{"compound": "Ti2ON", "space_group": "P4/mmm, No. 123", "method": "DFT-r2SCAN", "remark": "has imaginary modes", "minimum phonon frequency (negative if imaginary) [cm⁻¹]": -169, "largest phonon frequency in the Brillouin zone [cm⁻¹]": 566}
{"compound": "RbCdBr3", "space_group": "Pnma", "method": "r²SCAN and r²SCAN+rVV10", "static dielectric constant": 7.3}
{"compound": "elpasolite YLiCs2Cl6", "space_group": "Fm-3m, No. 225", "method": "r²SCAN and r²SCAN+rVV10", "static dielectric constant": 8.3}
{"compound": "Be3ZnSe4", "space_group": "P-43m, No. 215", "method": "DFT-r2SCAN", "first moment of the normalized zinc partial phonon density of states [cm⁻¹]": 166, "first moment of the normalized beryllium partial phonon density of states [cm⁻¹]": 451, "first moment of the normalized selenium partial phonon density of states [cm⁻¹]": 169}